We ran r²SCAN+rVV10 on the reaction Mo(NtBu)2(NMe2)2 → Mo(NtBu)2(NMe2)* + NMe2* (Mo(NtBu)2(NMe2)2 = bis(tert-butylimido)bis(dimethylamido)molybdenum) at a full inhibitor layer of trimethoxy(propyl)silane (bound by Si(nPr)(OMe)3 → SiC5H13O2* + CH2O* + ½ H2; 2.0 per nm²), less one molecule per cell, on bare Mo(110) surface (1.54 nm² surface unit cell) (remark: not checked against measurements; the inhibitors move aside, over an unknown barrier) and found that its reaction energy (from the separated reactants to the adsorbed products) is -2.13 eV.

We ran RPBE//rev-vdW-DF2 on the decomposition step of surface-bound cyclic C(CC)CHCHCHCHCH to cyclic C(CC)CCHCHCHCH plus adsorbed H on Ru(10$\bar{1}$5) (remark: not checked against measurements) and found that its reaction energy (each species adsorbed separately) is 0.12 eV.